First-principles data

compound	symmetry	system	theory	remark	result
Cu1 Ga1 Hg2 Se4	I-4, No. 82	-	DFT-PBEsol	-	VRH shear modulus G 20.68 GPa; VRH-averaged elastic modulus E 55.66 GPa; second-order elastic constant C11 77.56 GPa; second-order elastic constant C12 52.59 GPa; second-order elastic constant C13 51.81 GPa; second-order elastic constant C33 73.58 GPa
Nb1 P1 Si1	P4/nmm, No. 129	[001]–[110] shear strain: +3%	DFT-PBEsol	without LO-TO splitting	maximum zone-center phonon frequency (no LO-TO splitting) 473 cm^-1
Fr2 H3 K1	I4/mmm, No. 139	-	DFT-r2SCAN	-	E_form -0.20 eV per atom
Sc2ZrIn	P4/mmm	+2% biaxial strain in the (001) plane	DFT-r2SCAN	without LO-TO splitting	maximum zone-center phonon frequency (no LO-TO splitting) 214 cm^-1
Ag3 Au1 Cs1 Rb1 Sb2	Cm, No. 8	-	DFT-HSE06	-	V/N 39.3 Å³ per atom
MgHg3O4	I4/mmm	-	MACE-MPA-0 (machine-learned potential)	without LO-TO splitting	maximum zone-center phonon frequency (no LO-TO splitting) 393 cm^-1
Zr3SiSe	Cmcm	+1.6% biaxial strain in the (001) plane	DFT-r2SCAN	without LO-TO splitting	maximum zone-center phonon frequency (no LO-TO splitting) 348 cm^-1
Hf2SiO	P63/mmc	-	DFT-HSE06	-	lowest optical phonon frequency at Γ (imaginary shown as negative) 59.73 cm^-1
Cd2 Hg1 Mg1 Se4	I-42m, No. 121	biaxially strained by +2.4% in the (001) plane, cell otherwise fixed	PET-MAD-S 1.6 (machine-learned potential)	-	energy difference ΔE with respect to the unstrained lattice 9.727 meV/atom; mean in-plane stress σ∥ (positive = tensile) 2.175 GPa
Br4 Fr2 I1 Li3	Cm, No. 8	-	DFT-r2SCAN	doubtful	harmonic average of the effective mass of holes over crystal directions 1.394 mₑ
Be1 Cs2 O2	I4/mmm, No. 139	-	BEEF-vdW	-	E_form -1.81 eV per atom
Se5 Sn3 Te1	R3, No. 146	biaxially strained by +1.5% in the (0001) plane, cell otherwise fixed	DFT (LDA)	without LO-TO splitting	maximum zone-center phonon frequency (no LO-TO splitting) 228 cm^-1